First-principles data

B2 IrAl in Pm-3m, (110)-oriented surface by r2SCAN → surface energy σ 1.98 J/m²
SrAcAl in P6$_3$/mmc, (0001)-oriented surface by r2SCAN → surface energy σ 0.68 J/m²
SiB$_3$ in Imma, (301)-oriented surface by r2SCAN (remark: may be polar) → surface energy σ 2.28 J/m²
TlAgTe2 in P4/nmm, (102) surface by r2SCAN (remark: perhaps lowered by a distortion) → surface energy σ 0.27 J/m²
NdCu4Ag in F-43m, (211) surface by r2SCAN → surface energy σ 1.43 J/m²
Zn$_2$AlAsS$_2$ in P3m1, (01-14)-oriented surface by r2SCAN → surface energy σ 0.65 J/m²
KBaTa$_2$O$_6$ in Fm-3m, (210)-oriented surface by r²SCAN+rVV10 → surface energy σ 1.81 J/m²
Ti4VGe3 in P-31m, (2-1-12) surface by r2SCAN → surface energy σ 1.96 J/m²
ordered Hf$_{0.75}$Ti$_{0.25}$V$_2$ in Cm, (112)-oriented surface by r2SCAN → surface energy σ 2.14 J/m²
ZrZn in Pm-3m, (210) surface by LDA → surface energy σ 2.13 J/m²
Y$_5$CuPb$_3$ in P6$_3$/mcm, (11-22)-oriented surface by r²SCAN+rVV10 → surface energy σ 1.23 J/m²
Ba3Ga4O9 in P-1, (001) surface by r2SCAN → surface energy σ 0.81 J/m²
K$_4$HfTe$_4$ in P4$_2$/nmc, (210)-oriented surface by r²SCAN+rVV10 → surface energy σ 0.24 J/m²
LiTi2Ir3 in P-3m1, (01-12) surface by r2SCAN → surface energy σ 2.54 J/m²
VNi$_{15}$Sn$_4$ in P4/mmm, (112)-oriented surface, spin-restricted by r2SCAN → surface energy σ 1.97 J/m²
Hf$_2$TiSi$_2$ in P4/mbm, (221)-oriented surface by PBEsol → surface energy σ 2.35 J/m²